the gas-phase dissociative ionization e⁻ + PbBr3 → PbBr2 + Br⁺ + 2 e⁻ by ωB97M-V//ωB97X-D3(BJ) (remark: not checked against measurements) => thermochemical threshold energy at 0 K 12.48 eV
gas-phase electron-impact dissociative ionization RuCl2(CO) + e⁻ → Cl⁺ + RuCl(CO) + 2e⁻ by B2GP-PLYP-D3(BJ)//ωB97X-D3(BJ) (remark: not checked against measurements; a ground state's spin is unsure) => thermochemical threshold energy at 0 K 16.23 eV
gas-phase bond fission of RuO2H2 yielding RuO2H + H by ωB97M-V//ωB97X-D3(BJ) (remark: not checked against measurements) => bond dissociation energy at 0 K 2.95 eV
pristine α-Al2O3(0001), C atom (bonded to 3 H and N; C-N 1.47 Å; one of 5 alike) of intact adsorbed ZrCp(NMe2)3, coverage 0.73 per nm² by HSE06 ΔSCF on r2SCAN+rVV10 geometries (remark: not checked against measurements; partly dissociated, with a bond stretched by over 18%; at best metastable, as a reacted form is lower) => core-level C 1s binding-energy shift (relative to C bonded to 3 H and N in gaseous ZrCp(NMe2)3) -0.33 eV
B-ditantalum pentoxide [C2/c, monoclinic], iridium substitutional on tantalum (IrTa) by r2SCAN (remark: the spin is unsure) => unpaired electrons (charge +4) 0.0, unpaired electrons (charge +3) 1, unpaired electrons (charge +2) 2, unpaired electrons (charge +1) 3, unpaired electrons (charge 0) 2, unpaired electrons (charge -1) 1
first transition state in the aqueous cleavage of the Si-C bond of Si(OSiH3)2(OH)-CH3 (a cluster model of a low-k organosilicate) by HF2⁻, 3 further explicit waters, etchant at 1 mol/L, associative path; at this point: Si-F forms and H transfer by ωB97M-V/SMD//B3LYP-D4 => Si-C Wiberg bond order (bond to the leaving group) 0.81, intrinsic atomic orbital charge on the central Si 1.82 e, intrinsic atomic orbital charge on the leaving C -0.93 e, Si-F Wiberg bond order (forming bond) 0.14
amorphous In-Ga-Zn-O (In:Ga:Zn = 3:1:2), In atom (bonded to 6 O; 3.53 Å from the defect) at an O vacancy (charge +2; the missing O was bonded to 3 In and 1 Zn; nearest metals In at 2.4 Å, In at 2.5 Å, In at 2.6 Å, Zn at 2.8 Å and In at 3.5 Å) by HSE06 on r2SCAN geometries (remark: such values missed their lab check, which had only other elements; a learned potential made the glass) => quadrupole coupling C_Q of ¹¹⁵In 200 MHz
elemental tantalum (Ta) [Im-3m, cubic], in shear on (110) along [1-11], other stresses relaxed by r2SCAN => true shear stress (at 1.4% shear strain) 0.79 GPa, true shear stress (at 3.5% shear strain) 2.05 GPa, true shear stress (at 7% shear strain) 3.96 GPa, true shear stress (at 10.5% shear strain) 5.12 GPa, true shear stress (at 11.4% shear strain) 5.15 GPa
amorphous In-Ga-Zn oxide (In:Ga:Zn = 1:4:1), Ga atom (neighbours O at 1.81, 1.81 and 1.86 Å; nearest metal In at 2.83 Å; 3.08 Å from the defect) at an O vacancy holding one H (charge 0; as H on metal; the missing O was bonded to 3 Ga; nearest metals Ga at 1.8 Å, Ga at 2.0 Å, Ga at 2.3 Å, In at 2.9 Å and Zn at 3.1 Å) by r2SCAN (remark: not checked against measurements; a learned potential made the glass; the structure isn't a minimum in HSE06; this method's Ga and In couplings were 30 to 70% too small in two measured radicals; the isotropic part lacks core polarization; this form is never the stable one in HSE06) => isotropic ⁶⁹Ga hyperfine coupling 261 MHz, principal ⁶⁹Ga hyperfine value (smallest in size) 226 MHz, principal ⁶⁹Ga hyperfine value (middle in size) 230 MHz, principal ⁶⁹Ga hyperfine value (largest in size) 326 MHz
amorphous In-Ga-Zn-O (In:Ga:Zn = 2:2:1), In atom (bonded to 5 O at 2.06 to 2.31 Å), defect-free, quenched sample 1 by r2SCAN with semicore states (remark: such values missed their lab check, which had only other elements; a learned potential made the glass; the sign means little, as η is near 1) => quadrupole coupling C_Q of ¹¹⁵In 103 MHz
interstitial H in amorphous InGaZnO4 (cooled at 270 K/ps), 168-atom sample no. 6, Fermi level at the conduction band minimum, against ½H2 by HSE06 (relaxed in HSE06) (remark: a learned potential made the glass; not checked against measurements; includes a lasting rearrangement of the glass) => formation energy at the most stable site (charge -1, as a hydroxyl beside two trapped electrons) -0.46 eV
gaseous ZnMe(SiCl3), name: methyl(trichlorosilyl)zinc by r2SCAN-D4//ωB97X-D3(BJ) (remark: not checked against measurements) => vertical ionization energy 9.12 eV, adiabatic ionization energy 8.65 eV, adiabatic electron affinity 0.78 eV, anion vertical detachment energy 1.73 eV
diamond-cubic Ge [Fd-3m], C on Ge's site next to N on Ge's site, at the measured lattice, charge -3, atom: C with 1 N at 1.24 Å and 2 Ge at 2.05 to 2.10 Å, part of the defect by r2SCAN ΔSCF (remark: such values missed their lab check; one k-point can split like atoms by about 0.3 eV; less sure, as charge may have moved towards the hole) => core-level C 1s binding-energy shift (relative to C on Ge's site at charge 0) 0.19 eV, final-state (screening) part of the C 1s shift (relative to C on Ge's site at charge 0) 0.61 eV
amorphous Ga-Zn oxide (Ga:Zn = 1:2), Zn atom (bonded to 4 O at 1.88 to 2.04 Å), defect-free, quenched sample 2 by r2SCAN (remark: such values missed their lab check; a learned potential made the glass) => quadrupole coupling C_Q of ⁶⁷Zn 30.5 MHz, field-gradient asymmetry η 0.56
CH3C(O)O* → CH2C(O)O* + H* on Cu(111) by rev-vdW-DF2 (remark: not checked against measurements) => reaction energy (each species adsorbed separately) 1.18 eV
NBN* → BN* + N* on Mo(110) by optB88-vdW//rev-vdW-DF2 (remark: the same calculation in rev-vdW-DF2 missed its lab check) => activation barrier from the adsorbed reactant 0.98 eV